First-principles data

At the HSE level, MgRuPdIn (F-43m) ((111) plane strained biaxially by -0.8%) shows a computed energy band gap of 0.0 eV.
At the GGA-PBEsol level, ordered Mg0.5Hg0.5Se (P3m1) (remark: without LO-TO splitting) shows a maximum zone-center phonon frequency (no LO-TO splitting) of 289 cm^-1.
According to PET-OMAD-S (machine-learned potential), ordered Mg0.6Zn0.4Te (I-4m2) (uniaxial strain ∥ [001]: +1.5%) has a volume per atom of 31 Å³/atom.
According to GGA-PBEsol, BaAu3Ge (I4mm) has a density of states within about 0.2 eV of the Fermi energy of 0.395 states/eV per atom, an unscreened plasma energy averaged over polarisation directions of 3.803 eV, a basal-plane Drude plasma energy ħω_p of 3.772 eV, an intraband plasma frequency ωp (E ∥ c) of 3.864 eV, a product of resistivity and electron mean free path, averaged over directions of 20.42 10⁻¹⁶ Ω m² and an in-plane ρ0 × λ (⊥ c) of 20.21 10⁻¹⁶ Ω m².